{"compound": "gaseous WF5(NHMe)", "system": "name: pentafluoro(methylamido)tungsten", "method": "ωB97M-V//ωB97X-D3(BJ)", "remark": "the ion is at best metastable", "E(cation, optimized) − E(cation, neutral geometry) [eV]": -1.09}
{"compound": "bare α-Al2O3(0001)", "system": "Cl atom (bonded to Al of the surface) of reacted BCl3 (split into BCl2 (on Al and O) and Cl (on Al)), coverage 0.73 per nm²", "method": "PBEsol ΔSCF on r2SCAN+rVV10 geometries", "remark": "its lab check passed, but had no case like this; other products may be lower", "binding energy Eb of the chlorine 2p3/2 level with respect to the vacuum level of the surface without adsorbates (calibrated to one measured line) [eV]": 203.34}
{"compound": "α-cristobalite SiO2(101) at a coverage of 4.9 NH2 nm⁻²", "system": "band of the scissor of NH2 bonded to Si (4 modes per cell) at the reacting site after the step N-H* + HfCl4 → N-HfCl3* + HCl, cell area 1.6 nm²", "method": "rev-vdW-DF2", "remark": "not checked against measurements; one of several forms of this termination; the product may have lower forms", "out-of-plane IR intensity per cell [km/mol]": 94}
{"compound": "Zn–Os pair (neutral atoms, isolated)", "system": "in the lowest electronic state located", "method": "scalar-relativistic r2SCAN", "energy of the HOMO with the atoms 0.35 Å apart [eV]": -5.72, "energy of the HOMO with the atoms 0.4 Å apart [eV]": -5.51, "energy of the HOMO with the atoms 0.45 Å apart [eV]": -5.46, "energy of the HOMO with the atoms 0.5 Å apart [eV]": -5.28, "energy of the HOMO with the atoms 0.6 Å apart [eV]": -5.63, "energy of the HOMO with the atoms 0.7 Å apart [eV]": -5.19}
{"compound": "the aqueous cleavage of the Si-N bond of Si(CH3)(OH)2-NHSiH3 (a cluster model of SiCN) by HF with H3O⁺", "system": "3 further explicit waters, etchant at 1 mol/L, its parts already together, associative path", "method": "r2SCAN-D4/SMD//B3LYP-D4", "remark": "this method missed its lab check; the change with temperature is unreliable; ωB97M-V's Si-N barriers are far below those from measured etch rates", "common logarithm of the transition-state theory (TST) rate per bond per second with 1 molar pre-associated etchant at 80 °C": 7.9}
{"compound": "clean molybdenum (110) surface", "system": "bis(ethylbenzene)molybdenum adsorbed on a full inhibitor layer of aniline (bound by aniline → C6H6N* + ½ H2; 2.6 per nm²), less one molecule per cell,, 1.54 nm² supercell", "method": "rev-vdW-DF2//r2SCAN+rVV10", "remark": "not checked against measurements; a structure isn't fully relaxed", "non-dissociative adsorption energy (negative if bound) [eV]": -1.16}
{"compound": "wz-Zn0.67Mg0.33O with a cation-site Be concentration of 8.33%", "system": "zero pressure, single Zn28Mg16Be4O48 SQS realization, uniform (no nucleation or domain walls) switching through the layered hexagonal structure", "method": "DFT (PBEsol)", "remark": "not checked against measurements", "switching barrier Eb [meV per formula unit]": 82.0, "ΔE between final and initial polarization states, E_final − E_initial, with dopants kept on their original sites [meV per formula unit]": -1.2, "ferroelectric polarization Ps along c, half of the total reversal 2P_s [μC/cm2]": 84.5}
{"compound": "zinc-blende GaP", "space_group": "F-43m", "system": "interstitial H, charge 0, spin 1/2, about C3v symmetry, nucleus: Ga with 4 P at 2.36 Å, 3.87 Å from the atom with the most spin, mean of 3 alike", "method": "PBEsol on HSE06 geometries", "remark": "this charge is never the stable one; the isotropic part lacks core polarization", "⁶⁹Ga isotropic hyperfine coupling [MHz]": 61.9, "⁶⁹Ga anisotropic hyperfine parameter b (A∥ = a + 2b) [MHz]": 3.33}
{"compound": "gas-phase reaction CoCp(C4H6) → CoCp + butadiene", "system": "C4H6: butadiene", "method": "a collision-limit estimate on ωB97M-V//PBE0-D3(BJ)", "remark": "not checked against measurements; unsure, as CCSD(T) disagrees", "log₁₀ of the upper-bound high-pressure-limit rate coefficient in s⁻¹ at 200 °C": -3.8, "log₁₀ of the upper-bound high-pressure-limit rate coefficient in s⁻¹ at 300 °C": 0.3, "log₁₀ of the upper-bound high-pressure-limit rate coefficient in s⁻¹ at 400 °C": 3.3}
{"compound": "Ge-doped rocksalt Al0.67Sc0.33N with Ge on 12.5% of cation sites and charge-compensating cation vacancies on 4.17%", "system": "fully relaxed, single Al24Sc16Ge6N48 SQS", "method": "r2SCAN+rVV10", "volume per cation [Å³]": 18.93}
{"compound": "a-In–Ga–Zn–O with cation ratio In:Ga:Zn = 1:3:6", "system": "O atom (bonded to 3 Ga and 1 Zn at 1.84 to 2.34 Å), pristine, quenched model 1", "method": "HSE06 on r2SCAN geometries", "remark": "such values missed their lab check; a learned potential made the glass; the sign means little, as η is near 1", "NQCC C_Q for ¹⁷O [MHz]": 2.43}
{"compound": "splitting of chemisorbed HCO into adsorbed CH and an oxygen adatom on Si-terminated C54-type TiSi2(111)", "method": "harmonic transition-state theory on optB88-vdW//rev-vdW-DF2", "remark": "the same calculation in rev-vdW-DF2 missed its lab check on barriers; the surface itself rearranges; no saddle, as the path falls straight to the products", "log10(k1/s⁻¹), forward step, T = 200 °C": 8.5, "log10(k1/s⁻¹), forward step, T = 300 °C": 9.2, "log10(k1/s⁻¹), forward step, T = 400 °C": 9.8, "common logarithm of the rate constant of the back reaction in s⁻¹ per site, at 300 °C and unit coverages": -2.9}
{"compound": "wurtzite GaN", "space_group": "P63mc", "system": "vacancy of Ga next to a vacancy of N, net spin 2 μB at charge +2 and 1 μB at charge +1", "method": "HISS", "remark": "from an extrapolated curve; such barriers missed their lab check, and real ones can be far lower", "classical electron trapping barrier from configuration-coordinate potential energy curves, defect charge +2 before capture [eV]": 1.42, "classical hole capture barrier at charge +1 from the configuration coordinate diagram [eV]": 0.11}
{"compound": "clean copper (111) surface", "system": "MoO2Cl2 adsorbed, 0.88 nm² supercell, gas pressure 10 Pa", "method": "transition-state theory on optB88-vdW//r2SCAN+rVV10", "remark": "not checked against measurements", "common logarithm of the fraction of sites occupied by the intact molecule at equilibrium at 250 °C, disregarding reactions": -4.5}
{"compound": "tetragonal (P42/nmc) Hf0.5Zr0.5O2 with Sc on 6.25% of the cation sites and W on 3.12% of the cation sites", "system": "stress-free, one quasi-random Zr15Hf14Sc2WO64 cell", "method": "r2SCAN meta-GGA", "remark": "the same calculation in r2SCAN+rVV10 missed its lab check", "mean static k value at fixed strain": 68.5, "minimum principal value of the static relative permittivity tensor at fixed strain": 18.8, "intermediate principal clamped static permittivity ε^S": 73.6, "maximum principal value of the clamped static dielectric tensor (constant strain)": 113.0}
{"compound": "amorphous oxide of In and Zn in the atomic ratio 1:3", "system": "In atom (bonded to 5 O at 2.12 to 2.25 Å), pristine, quenched model 3", "method": "HSE06 on r2SCAN geometries", "remark": "such values missed their lab check, which had only other elements; a learned potential made the glass", "C_Q(¹¹⁵In) [MHz]": 94}